DFT results

Compound & Symmetry & Theory & Formation energy [eV/atom] \\
\hline
Mn2O(AsO4) & Pnnm & r²SCAN+U & -1.84 \\
Cs$_3$Mg$_3$CH$_3$Br$_8$ & Ama2 & r²SCAN+rVV10 & -1.48 \\
RbNbO$_3$ (rubidium niobate) & P4mm & HSEsol & -2.60 \\
HfN$_{20}$Nb$_{11}$ & Pm & r2SCAN & -1.09 \\
HfMgSe$_3$ & P$\bar{3}$1m & r2SCAN & -1.46 \\
As$_4$Ga$_5$Sb & I$\bar{4}$ & r2SCAN & -0.40 \\
Fe$_2$ReSi & I4/mmm & r2SCAN & 0.04 \\
Au$_2$Na$_3$PtSn$_3$ & P$\bar{6}$2m & r2SCAN & -0.45 \\